Simulation summary

* β-trigermanium tetranitride, +3% (0001) biaxial strain, out-of-plane dimension fixed: DFT (PBE) (remark: doubtful) hole effective mass (harmonic mean over directions) 3.101 m_0
* LaAlO3 (I4/mcm), +1.5% shear strain between [110] and [001]: DFT (PBEsol) (remark: doubtful) hole effective mass (harmonic mean over directions) 1.456 m_0